DFT results

An O atom (bonded to 1 In and 2 Ga; to 2 In and 2 Ga without the defect; 3.10 Å from the defect) at an O vacancy (charge 0; the missing O was bonded to 2 In and 1 Ga; nearest metals In at 1.7 Å, In at 1.8 Å, Ga at 2.4 Å, Ga at 3.5 Å and In at 3.7 Å) in amorphous InGaZnO4 (cooled at 270 K/ps) was studied in r²SCAN (remark: not checked against measurements; a learned potential made the glass; includes a lasting rearrangement of the glass; with the core hole its sign may differ), where its initial-state O 1s binding-energy shift (relative to its element's mean in the defect-free film) equals 0.61 eV and its initial-state O 1s binding-energy shift (relative to the same atom without the defect) equals 0.38 eV.